Calculated properties

1. C15 ScFe2: r²SCAN formation energy -0.16 eV per atom
2. BN (boron nitride) (P63/mmc, No. 194): r²SCAN formation energy -1.38 eV per atom [observed: formation enthalpy = -60.7 kcal/mol, or -1.32 eV/atom (hexagonal, 298 K, combustion calorimetry)]
3. TiSnS3 (P-31m, No. 162): r²SCAN+rVV10 formation energy -0.96 eV per atom
4. B1 lanthanum monoantimonide, spin-restricted: r²SCAN formation energy -1.53 eV per atom [observed: LaSb (NaCl type, Fm-3m): formation enthalpy = -70.8 kcal/mol]
5. K4CrP2Br2 (P2/m): r²SCAN+rVV10 formation energy -1.09 eV per atom
6. tetragonal zircon bismuth vanadium tetraoxide: r²SCAN formation energy -2.12 eV per atom
7. ilmenite sodium metaniobate: GGA-PBE formation energy -2.52 eV per atom [observed: NaNbO3 (orthorhombic, Pbcm): formation enthalpy = -1287 kJ/mol (298 K)]
8. LaAu5Sb2 (R3, No. 146): r²SCAN formation energy -0.39 eV per atom
9. cubic rubidium germanium tribromide: rev-vdW-DF2 formation energy -1.09 eV per atom
10. orthorhombic perovskite CaCoO3 (Pnma, No. 62): r²SCAN formation energy -1.96 eV per atom
11. ScB2C4 (Pmc21, No. 26): GGA-PBE formation energy -0.27 eV per atom
12. Ta14Re2PdSe2 (I4/mmm, No. 139): r²SCAN+rVV10 formation energy -0.31 eV per atom
13. Ni2O2F (C2/m, No. 12): r²SCAN formation energy -1.36 eV per atom
14. RbTlO2 (I-42d, No. 122): r²SCAN formation energy -1.08 eV per atom
15. Ca3Pt3CuAs4 (Pmmm, No. 47): r²SCAN formation energy -0.94 eV per atom
16. MoO(OH) (Cmc21, No. 36): r²SCAN+U formation energy -1.62 eV per atom